PBE gives MnFeAs (P-62m, #189) (-0.75% biaxial strain in the (10-10) plane) a net magnetic moment of 1.48 μB per atom.
PBEsol+U gives lithiophilite (LMP) (+3% uniaxial strain along [001]) (remark: not the ground state) a net magnetic moment of 0.71 μB per atom.